Simulation summary

crystal	system	functional	remark	length of the new Ta-O bond in the product [Å]
amorphous SiO2 with 4.1 OH/nm²	reaction O-H* + O-Ta(NMe2)4* → (O)2Ta(NMe2)3* + HNMe2 (later ligand exchange; following O-H* + Ta(NMe2)5 → O-Ta(NMe2)4* + HNMe2; the grafted Ta is bonded to one O of the surface), periodic surface cell, 1.45 nm²	r2SCAN+rVV10	one patch of a glass that a learned potential made	1.99